Computed values

Compound	Space group	System	Functional	Remark	Isotropic component of the germanium-73 hyperfine tensor [MHz]	⁷³Ge axial hyperfine parameter b (defined by A∥ = a + 2b) [MHz]
germanium-I	-	C_Ge–V_Ge pair, at the measured lattice, charge -1, spin 1/2, about Cs symmetry, nucleus: Ge with 1 C at 1.99 Å and 3 Ge at 2.48 to 2.51 Å, 1.99 Å from the atom with the most spin, mean of 3 alike	PBEsol on HSE06 geometries	sensitive to the k-mesh; the isotropic part lacks core polarization	5.55	-0.04
rutile GeO2	P42/mnm	Ir on Ge's site, charge +1, spin 1, about D2h symmetry, nucleus: Ge with 6 O at 1.87 to 1.95 Å, 3.47 Å from the atom with the most spin, mean of 4 alike	DD-PBE0 on HSE06 geometries	the isotropic part lacks core polarization	0.92	-0.03